According to PBEsol, As(Co) in CoSn2 [I4/mcm] (substituted fraction x = 1/8) has a ΔE_sub of 1.83 eV. At the PBEsol level, Si(P) in AlHPRb [P63mc] (substituted fraction x = 1/18) shows a ΔE_sub of 2.44 eV. According to r2SCAN+SOC, P substituting for Ge in Si7C5Ge2 [Imm2] (1 in 4) (remark: doubtful: it includes the strain energy of another functional's geometry) has a ΔE_sub of -0.97 eV. According to LDA, Sb(Hg) (site 1 of 3) in Cd3Hg3MgS7 [P1] (substituted fraction x = 1/6) (remark: doubtful: it includes the strain energy of another functional's geometry) has a ΔE_sub of 1.66 eV. At the HSE06 level, In substituting for Ga in Ag2Ga2SSe3 [C2] (1 in 8) (remark: doubtful: it includes the strain energy of another functional's geometry) shows a ΔE_sub of 0.23 eV. According to HSE06, Bi(Si) in LaMgRhSi2 [I-4m2] (substituted fraction x = 1/10) has a ΔE_sub of 0.50 eV. At the r²SCAN level, As substituting for N in Sc3GeN2 [P63/mmc] (1 in 12) shows a ΔE_sub of 3.30 eV. According to PET-OMat-S (machine-learned potential), Ir(As) in AsCu3S4 [Pmn21] (substituted fraction x = 1/4) has a ΔE_sub of 0.37 eV. According to SevenNet-0 (machine-learned potential), Mn(Ta) in CoTa3 [Pm-3n] (substituted fraction x = 1/24) has a ΔE_sub of -0.05 eV. According to MS-B86bl, B on the Zn site in BeZnS2 [I-42d, No. 122] (1 out of 8) (remark: doubtful: it includes the strain energy of another functional's geometry) has a ΔE_sub of 3.76 eV. At the HSE06 level, Si(S) (site 7 of 7) in Ag4CdGe2S7 [Cc] (substituted fraction x = 1/14) shows a ΔE_sub of 2.58 eV. At the MACE-MPA-0 (machine-learned potential) level, Au(Zn) (next to 4 Sc, 3 Zn and 4 Zr) in Sc2Zn2Zr3 [R3m] (substituted fraction x = 1/8) shows a ΔE_sub of -0.71 eV.